When VAg3S2Te2 (Cmm2, No. 35) is calculated with mBEEF, the mh* (harmonic average over directions) is 0.547 m0.
When Li4NCl (R-3m, No. 166) (+0.5% isotropic strain within the (0001) plane) is calculated with rev-vdW-DF2 (remark: doubtful), the mh* (harmonic average over directions) is 0.965 m0.
We ran r2SCAN on Ge4O2SBr2 (C2/m, No. 12) and found that its mh* (harmonic average over directions) is 0.482 m0.
When SnInAgTe2Se2 (P1, No. 1) is calculated with PBEsol+D3(BJ), the mh* (harmonic average over directions) is 0.183 m0.
We ran r2SCAN on Cd2ZnMgSTe3 (Pm, No. 6) and found that its mh* (harmonic average over directions) is 0.296 m0, its highest Γ-point phonon frequency of the simulation cell is 314.2 cm-1 and its ΔE_mix vs. Pm MgZn3STe3 and Pm MgCd3STe3 is 4.561 meV atom⁻¹.
When Cd2MgZn3Te6 (P1) is calculated with PBEsol, the mh* (harmonic average over directions) is 0.202 m0, the Hill shear modulus is 17.55 GPa, the Young's modulus (Voigt–Reuss–Hill average) is 46.50 GPa, the highest Γ-point phonon frequency of the simulation cell is 260.5 cm-1, the ΔE_mix vs. Cc CdZn2Te3 and Cc CdMg2Te3 is 5.825 meV atom⁻¹ and the polycrystalline Poisson's ratio ν (Hill average) is 0.325.
We ran rMS-RPBEl on AlIn2YN4 (Pm, No. 6) and found that its mh* (harmonic average over directions) is 1.547 m0.
When Zn2CdMgS4 (R3m, No. 160) is calculated with PBEsol+U, the mh* (harmonic average over directions) is 0.552 m0.
When CsLi2TeBr (I4mm) is calculated with PBEsol, the mh* (harmonic average over directions) is 1.051 m0, the Hill shear modulus is 8.44 GPa, the Young's modulus (Voigt–Reuss–Hill average) is 21.19 GPa, the single-crystal elastic constant C11 is 33.91 GPa and the single-crystal elastic constant C12 is 4.36 GPa.
We ran r2SCAN+D3(BJ)-ATM on Sc2MgO4 (Imma, No. 74) (remark: doubtful) and found that its mh* (harmonic average over directions) is 2.786 m0.
When Pb3SnS3Se (R3m, No. 160) is calculated with r2SCAN, the mh* (harmonic average over directions) is 0.120 m0.
When Y3LaO8 (Cm, No. 8) is calculated with r2SCAN, the mh* (harmonic average over directions) is 1.436 m0, the highest Γ-point phonon frequency of the simulation cell is 850.0 cm-1 and the ΔE_mix vs. Amm2 LaO2 and Amm2 YO2 is 5.928 meV atom⁻¹.